Calculated properties

We ran HSE on Ba8Br8GeSi (P-1) and found that its excess enthalpy over a mechanical mixture of C2/m Ba4SiBr4 and C2/m Ba4GeBr4 is -0.005 meV per atom.